DFT results

GB in Ru with boundary plane (10-11) | DFT (r2SCAN) | specific grain-boundary energy: 0.571 J m-2 | excess volume Vex: 0.0591 Å
second configuration of the Σ9(114) grain boundary in copper | r2SCAN (on a learned potential's structure, mesh ang: 49) | specific grain-boundary energy: 0.78 J m-2
Mo Σ5(210) STGB | DFT (r2SCAN) | specific grain-boundary energy: 2.241 J m-2 | excess volume Vex: 0.272 Å